First-principles data

formula, symmetry, case, theory, remark, result
Cd2ZnO3, Imm2, Zn vacancy, r2SCAN with HSE06 band edges, further charges may be stable, 0–0 transition energy for hole capture starting from charge state +1 0.63 eV; E_rel (h⁺ capture at q = +1) 0.73 eV
Te4O9, R-3, "N on O's site, site 18f at 0.03 0.77 0.55, in equilibrium with the phases into which the crystal would decompose", r2SCAN+rVV10 with HSE06 band edges, further charges may be stable, energy of defect formation with the Fermi level at the gap centre 4.39 eV
Sc₅CP₂ (100) surface, No. 55, terminated by Sc over Sc and P, r²SCAN, -, vacuum work function 3.32 eV
AgCuCdSiS4, I-4, V on Cu's site, r2SCAN with HSE06 band edges, -, ZPL position for electron capture by a center of charge +2 1.46 eV; relaxation energy for electron capture in charge state +2 0.35 eV; mean energy of the phonons coupled to electron capture by a center of charge +2 36 meV; lower bound on the electron–phonon coupling strength (Huang–Rhys S) for electron capture at defect charge +2 9.5; classical barrier height E_b for radiationless electron capture at defect charge +2 0.90 eV; PL band maximum ħω_max for radiative capture of a CBM electron in charge state +2 1.12 eV
actinium bismuth sulfide AcBi₃S₆, No. 11, "Eu-on-Bi substitution, 2e (0.81, 0.25, 0.52)", r2SCAN+rVV10 with HSE06 band edges, -, free-to-bound emission linewidth at 300 K (hole capture in charge state -1) 0.25 eV
PuRb₂O₂Cl₄ (110) surface, No. 12, "terminated by Cl over Rb, from the bulk band edges", HSE06, -, ionisation energy 7.25 eV
ZrCu₄Ag intermetallic, No. 216, dilute solid solution of antimony, r²SCAN, it replaces Ag; with a chemical potential of -0.14 eV for the replaced atom, impurity solution energy relative to its pure element -0.16 eV
palladium platinum telluride Pd₃PtTe₈, No. 12, -, r2SCAN+rVV10, -, ΔE_f -0.37 eV atom⁻¹
Cr2TiS4, C2/m, "(20-1) surface, ending in S over Cr", r²SCAN, -, Δz of surface S (positive away from the slab center) -0.02 Å
Sc₂ZnS₄ thiospinel, -, Zr-on-Sc substitution, r2SCAN with HSE06 band edges, -, (1+/0) charge transition level above the VBM 1.55 eV; (1+/0) charge transition level below the CBM 0.02 eV
ordered Ga₀.₅Al₀.₅P, No. 160, small hole polaron, r²SCAN, no self-trapped carrier was found, energy gain upon self-trapping 0.00 eV
barium gallium aluminum telluride BaGaAlTe₄, No. 125, "Mg-on-Al substitution, in the growth limit that most favours this defect", r2SCAN+rVV10 with HSE06 band edges, -, "formation energy (charge 0, Fermi level at VBM) 1.20 eV; formation energy (charge -1, Fermi level at VBM) 1.29 eV"